[r²SCAN] Mg3NSb (space group Pm-3m, No. 221), (310) face: E_surf = 1.1 J m⁻²
[r2SCAN+rVV10] luzonite-type As4Ga3In, (100) face: E_surf = 1.0 J m⁻²
[r²SCAN] AgFNO3Rb (space group P-6m2, No. 187), (11-20) face: E_surf = 0.2 J m⁻²
[r²SCAN] Fe6Mn2Zr (space group I41/amd, No. 141), (114) face: E_surf = 2.1 J m⁻²
[r2SCAN+rVV10] PdV4 (space group I4/m, No. 87), (100) face: E_surf = 2.7 J m⁻²
[r²SCAN] CoB (space group Pnma), (211) surface, no spin: E_surf = 2.8 J m⁻²
[r²SCAN] CuMn2Zn (space group P4mm, No. 99), (102) face: E_surf = 1.6 J m⁻²
[r²SCAN] BaSrRe2O6 (space group Fm-3m), (221) surface: E_surf = 1.5 J m⁻²
[r²SCAN] Mn2O5Si (space group C2/c, No. 15), (100) face (remark: perhaps lowered by a distortion): E_surf = 1.1 J m⁻²
[r²SCAN] CNCl (space group Pmmn), (010) surface: E_surf = 0.0 J m⁻²
[r²SCAN] Co4Ni (space group P63/mmc, No. 194), (0001) face: E_surf = 2.3 J m⁻²
[r²SCAN] AlLiO8Se2 (space group P-4, No. 81), (112) face: E_surf = 0.6 J m⁻²
[GGA-PBEsol] ZrTaCo2 (space group P21/m), (001) surface, no spin: E_surf = 2.0 J m⁻²
[r²SCAN] AuInO4Zn2 (space group R-3m, No. 166), (10-14) face: E_surf = 1.0 J m⁻²
[r2SCAN+rVV10] AlO(NO3) (space group I-4), (130) surface: E_surf = 0.1 J m⁻²
[r²SCAN] C2Re3W (space group P3m1, No. 156), (01-11) face: E_surf = 3.7 J m⁻²